DFT results

HSE06 run on Al3GaP2Bi2 (C2) finished: energy of mixing from Al2PBi and Ga2PBi in the I-42d structure = 2.071 meV/atom